DFT results

As measured, CdS (P63mc) has a defect level below the conduction band of 35.1 meV (for F, donor) and a defect level below the conduction band of 35.1 meV (for F, donor, S site). When F on S's site in zinc-blende CdS (F-43m) is calculated with DD-RSH-CAM + a hydrogenic model with r2SCAN's band mass (remark: not converged with the cell's size; this method missed its lab check), the (+1/0) level relative to the valence band maximum is 2.65 eV and the donor ionization energy (+1/0) is 0.03 eV.
We ran r2SCAN on HSE06 geometries on the (In(Hf)–V(O)) defect complex in monoclinic HfO2 (No. 14) (charge 0, spin 1/2, on the O site with 3 Hf at a mean 2.08 Å, about C1 symmetry, nucleus: Hf with 6 O at 1.99 to 2.22 Å, 3.26 Å from the atom with the most spin) (remark: this charge is never the stable one; the isotropic part lacks core polarization) and found that its isotropic hyperfine coupling constant of ¹⁷⁷Hf is 54.8 MHz and its ¹⁷⁷Hf anisotropic hyperfine parameter b (A∥ = a + 2b) is 5.23 MHz.
When Cl2 on Si0.5Ge0.5(100)-(2×1):H, one H on every dimer atom (coverage 0.82 per nm², reacted: split into Cl (on Ge) and Cl (on Si), 1 Cl-Cl bond opened) is calculated with RPBE-D3//r2SCAN+rVV10 (remark: not checked against measurements; one random arrangement of the alloy; other products may be lower), the reactive adsorption energy from the gas (negative if exothermic) is -3.24 eV.
When an O atom (bonded to B and C; one of 3 alike) of gaseous trimethoxyborane (B(OMe)3) (isolated molecule) is calculated with HSE06 ΔSCF on r2SCAN+rVV10 geometries, the O 1s ionization potential (IP, relative to vacuum, aligned to one experimental line) is 538.33 eV and the shift in O 1s core ionisation energy relative to oxygen attached to 2 H in H2O gas is -1.57 eV.